Simulation summary

Within r2SCAN+rVV10, the reaction O-H* + Hf(MeCp)2Me2 → O-Hf(MeCp)Me2* + MeCpH (Hf(MeCp)2Me2 = dimethylbis(methylcyclopentadienyl)hafnium) at a full inhibitor layer of bis(dimethylamino)dimethylsilane (bound by SiMe2(NMe2)2 + H* → SiC4H12N* + C2H7N; 1.7 per nm²) on amorphous HfO2 with 6.7 OH per nm² (1.19 nm² cell) (remark: a surface atom is drawn up, over an unknown barrier; an unconfirmed saddle; one patch of a glass that a learned potential made) is found to have a d_TS(H–C), reacting atoms of 1.33 Å, a d_TS(Hf–O), reacting atoms of 2.09 Å, a d_TS(O–H), reacting atoms of 1.33 Å, a shortest of the 5 reacting Hf–C distances at the transition state of 2.87 Å and a longest of the 5 reacting Hf–C distances at the transition state of 3.75 Å. Within LAK, BaPtCd2 in Cmcm (after r2SCAN structural relaxation, unit cell with a < c < b) is found to have a v_F (Fermi-surface average) of 6.14 ×10⁵ m/s. Within B2GP-PLYP-D3(BJ)//ωB97X-D3(BJ), ion-pair production in the gas phase (e + Pt(OH)2 → Pt(OH)⁺ + OH⁻ + e) (remark: not checked against measurements; a ground state's spin is unsure) is found to have a thermodynamic threshold (T = 0 K) of 10.98 eV. Pt on Zn's site in wurtzite ZnO in P63mc was studied in r2SCAN (remark: this charge state isn't settled), where its shortest Pt–O bond length, q = +2 equals 2.01 Å, its distance of the Pt atom from the lattice site, charge +2 equals 0.28 Å, its shortest Pt–O bond length, q = +1 equals 2.04 Å and its distance of the Pt atom from the lattice site, charge +1 equals 0.44 Å.